Calculated properties

Si(100)-(2×1) fully terminated by H–Si–Si–NH2 dimers, all oriented the same way along the row, reaction NH2* + aniline → NHPh* + NH3 (surface group's replacement), simulation box cross-sectional area: 1.18 nm2
functional: transition-state theory on r2SCAN+rVV10
remark: not checked against measurements
log10 k for the surface reaction of the adsorbed reactant (k in s⁻¹, 100 °C): -5.8
log10 k for the surface reaction of the adsorbed reactant (k in s⁻¹, 200 °C): -2.0
log10 k for the surface reaction of the adsorbed reactant (k in s⁻¹, 300 °C): 0.4
log10 k for the surface reaction of the adsorbed reactant (k in s⁻¹, 400 °C): 2.1

amorphous SiO2 with an OH coverage of 4.1 nm⁻², etch step (*O)3Si(OH) + HF(g) + H2O(g) → (*O)2SiF(OH) + *OH + H2O(g) (HF breaking the Si-O back bond, with H2O as the proton's relay), 1.45 nm² cell, Si site starting with 1.59, 1.61, 1.64 and 1.65 Å bonds to O
functional: transition-state theory on ωB97M-V//r2SCAN+rVV10
remark: r2SCAN+rVV10 missed its lab check on barriers; one patch of a glass that a learned potential made; one site of one small amorphous model; the surface is metastable, as it has a lower form
log10 k (k in s⁻¹) at 25 °C, starting from the adsorbed state: -5.0
log10 k (k in s⁻¹) at 250 °C, starting from the adsorbed state: 1.9
log10 k (k in s⁻¹) at 600 °C, starting from the adsorbed state: 5.6

clean Si0.5Ge0.5(001)-(2×1) strained to Si (−2.0%), reaction AsH3(g) → AsH2* + H* (dissociative adsorption; AsH2 goes to the Ge atom and H to the Si atom) at the two atoms of one dimer (bare Si and bare Ge), slab model with a 2.36 nm² lateral cell
functional: transition-state theory on r2SCAN+rVV10
remark: this method missed its lab check on barriers; a higher saddle may lie on the way; one random arrangement of the alloy; the adsorbed state is at another site
log10 k (s⁻¹) for barrier crossing from the adsorbed state, 400 °C: 4.9
log10 k (s⁻¹) for barrier crossing from the adsorbed state, 600 °C: 6.8
log10 k (s⁻¹) for barrier crossing from the adsorbed state, 800 °C: 8.0
log10 k (s⁻¹) for barrier crossing from the adsorbed state, 1000 °C: 8.9

Cu(100) with 1.0 F/nm² on the terrace, etch step *Cu + *F → CuF(g) (the Cu is an adatom, and takes F from the terrace), periodic surface cell, 1.01 nm² in area
functional: transition-state theory on rev-vdW-DF2//r2SCAN+rVV10
remark: not checked against measurements; a higher saddle may lie on the way; the products lie above the transition state
log10(k [s⁻¹]) of the activated step at 25 °C: 9.1
log10(k [s⁻¹]) of the activated step at 250 °C: 10.7
log10(k [s⁻¹]) of the activated step at 600 °C: 11.5

Ge(100)-(2×1), with one OH and one H on each dimer, and every OH on the same side of the row, reaction O-H* + SiH3(NiPr2) → O-SiH3* + HNiPr2 (first ligand exchange), 1.28 nm² cell
functional: transition-state theory on ωB97M-V//r2SCAN+rVV10 with a CCSD(T) cluster correction
remark: r2SCAN+rVV10 missed its lab check on barriers; a higher saddle may lie on the way
log10 k (s⁻¹) for barrier crossing from the adsorbed state, 100 °C: 4.0
log10 k (s⁻¹) for barrier crossing from the adsorbed state, 200 °C: 5.7
log10 k (s⁻¹) for barrier crossing from the adsorbed state, 300 °C: 6.8
log10 k (s⁻¹) for barrier crossing from the adsorbed state, 400 °C: 7.6

stepped 4H-SiC(0001) surface with bilayer steps, H-terminated except at the reaction site, reaction CH3* + H* → CH2* + H2(g) (elimination from an adsorbed fragment; the group's H leaves with the other site's H, and its C atom bonds to that site) at an atom of a step's edge and a top atom bonded to it (C-CH3 and Si-H), slab model with a 2.62 nm² lateral cell
functional: transition-state theory on HSE06-D3(BJ)//r2SCAN+rVV10
remark: not checked against measurements
common logarithm of the reaction rate constant over the barrier (s⁻¹) at T = 1100 °C: 0.6
common logarithm of the reaction rate constant over the barrier (s⁻¹) at T = 1350 °C: 2.5
common logarithm of the reaction rate constant over the barrier (s⁻¹) at T = 1600 °C: 4.0

β-Si3N4(0001) with 6.0 surface NH2 and 6.0 surface NH species per square nanometre, reaction N-H* + Si(nPr)(OMe)3 → N-Si(nPr)(OMe)2* + MeOH (first ligand exchange), slab model with a 1.50 nm² lateral cell
functional: transition-state theory on HSE06-D3(BJ)//r2SCAN+rVV10
remark: r2SCAN+rVV10 missed its lab check on barriers; a higher saddle may lie on the way
log10 k (s⁻¹) for barrier crossing from the adsorbed state, 100 °C: -2.7
log10 k (s⁻¹) for barrier crossing from the adsorbed state, 200 °C: 0.3
log10 k (s⁻¹) for barrier crossing from the adsorbed state, 300 °C: 2.3
log10 k (s⁻¹) for barrier crossing from the adsorbed state, 400 °C: 3.7